Formula  Symmetry  System  Method  Remark  Work function [eV]
As2 Ba1 Sc2(101) slab  I4/mmm  12.5 Å thick  vdW-DF-cx  -  2.9
Cu2 Mg1 Sc1  -  thin (10-10)-oriented layer, film thickness ~11 Å, plane indexed on the ordered lattice  HSE06  -  3.6
Fe5Co3PtNi  P4mm  (110) surface, 3.8 Å film  PBEsol  -  4.9
As1 Ca1 N1 Ni1(100) slab  P4/nmm  3.7 Å thick  rVV10  -  3.5
Al1 Co1 Fe4  -  thin (110)-oriented layer, thickness: approx. 8 Å  AM05  -  4.6
Hf3 N5 Ti2(001) slab  I4/mmm  11.0 Å thick  r2SCAN+SOC  -  2.1
Al4 Cu3(11-20) slab  R3m  6.8 Å thick  r²SCAN  -  4.3
SrCu3  -  (11-20) film, about 10 Å thick, with Ag for the outermost Cu  vdW-DF2  -  3.8
SmOF  R-3m  (0001) surface, 6.4 Å film  r²SCAN  -  5.0
Nb1 Pd2  -  thin (110)-oriented layer, about 9 Å thick, with tantalum in place of the outermost niobium  LDA  -  5.1
Sc6Sn2O  P-3m1  (0001) surface, 20.4 Å film  HSE06  -  3.9
Se4 Ta1(110) slab  P4/mcc  12.5 Å thick  r²SCAN  doubtful  4.1
Fe3 Mn1 Ni3 Pt1(100) slab  Imm2  8.9 Å thick  PBEsol  -  4.7
BaCu2Al  R-3m  (11-20) surface, 12.8 Å film  HSE06  -  2.9
Cu2 In2 Sb1(110) slab  C2/m  10.5 Å thick  LDA  -  4.6
AuBi  -  (001) film, about 12 Å thick  HSE06  -  4.5
Ti1 V5  -  thin (110)-oriented layer, ~14 Å thick ({211} of the parent cubic lattice)  PBEsol  -  3.9
Cu4 Hf1 Zn4(100) slab  I4/mmm  16.8 Å thick  HSE06  -  4.6
Mo8 Nb2 W1(001) slab  C2/m  20.4 Å thick  SG4  -  3.6
Co4 Ir1 Ru2(11-20) slab  R3m  5.2 Å thick  vdW-DF-C09  -  4.4
Mo2 V7 W2(001) slab  C2/m  5.7 Å thick  PBEsol  -  4.0
Pt3Pd2  I4/mmm  (110) surface, 5.8 Å film  HSEsol  -  5.6
Al5 Ni3 Pt2(101) slab  P4/mmm  11.6 Å thick  PBEsol  -  4.4
Sc2VC2  C2/c  (010) surface, 14.5 Å film  HSE06  -  3.1
Pd3 V2(110) slab  Cmcm  8.9 Å thick  r²SCAN  -  4.0
Mo10 W1(100) slab  C2/m  9.5 Å thick  HSE06  -  4.3
Mg5In6Ga  Immm  (001) surface, 20.2 Å film  HSE06  -  4.0
Mo1 Nb2 Zr1(110) slab  P4/mmm  6.8 Å thick  LDA  -  4.1
C3 Si2 W1(100) slab  Imm2  7.6 Å thick  optB88-vdW  -  5.0
Co3 Fe2 Ni4(100) slab  C2/m  10.0 Å thick  LDA  -  4.9
Ca3Pd4Sn2  C2/m  (010) surface, 4.5 Å film  r2SCAN+SOC  -  2.7
Se4 Ti5(001) slab  I4/m  5.1 Å thick  BEEF-vdW  -  3.9